Simulation summary

## orthorhombic C7H9N (No. 43)
HSE06 results
calculated VBM–CBM gap: 5.24 eV

## hexagonal LiCaBi (No. 189)
r2SCAN+rVV10 shifted to the HSE06 gap results
long-wavelength refractive index: 3.22
ε_inf: 10.4
refractive index at 589 nm: 4.27
long-wavelength Δn: 0.026
Δn(589 nm): 0.446
photon energy hν at the 1 per micron onset of direct absorption: 1.33 eV